{"formula": "clean rutile-type GeO₂(110)", "case": "etch step *OH + *OH → *O + H2O(g) (H2O forming from OH and a neighbouring OH; once the site has reacted with 2 HF), in-plane cell area of 1.07 nm²", "xc": "RPBE//r2SCAN+rVV10", "remark": "not checked against measurements; a better way to the gas may need less; sensitive to the slab's thickness; the initial surface may have a lower form", "maximum energy increase from any state to any later state along the reaction path, counting desorption [eV]": 2.14}
{"formula": "shorted MFM stack of RuAl(110)/o-Hf₀.₅Zr₀.₅O₂(001) (Pca21)/RuAl(110)", "case": "8 cation monolayers, ordered alloy, CsCl-type RuAl adapted to the film's in-plane lattice, sharp single-domain model, polarization taken relative to cubic fluorite, top interface with 1/2 additional N per outermost cation, polarization pointing from the bottom interface toward the top", "xc": "PBEsol on r2SCAN+rVV10 geometries", "remark": "not checked against measurements", "normal component of the electric field within the film (negative if directed against the polarisation) [MV/cm]": -0.9}
{"formula": "bare NiAl(110)", "case": "ordered monolayer of the carboxylic acid C7HF5O2 (R-COOH → RCOO* + ½ H2, R = pentafluorophenyl), 3.46 molecules per nm², 2 per cell", "xc": "r2SCAN+rVV10 on rev-vdW-DF2 geometries", "remark": "this kind of calculation missed its lab check; such changes were mostly too negative", "ΔΦ [eV]": -0.50}
{"formula": "gaseous Ga(OH)(Me-amd)2", "case": "name: bis(N,N'-dimethylacetamidinato)(hydroxo)gallium", "xc": "binary-encounter-Bethe (BEB) theory on G0W0 levels//ωB97X-D3(BJ)", "remark": "this method missed its lab check", "maximum total electron-impact ionization cross section [Å²]": 37.0}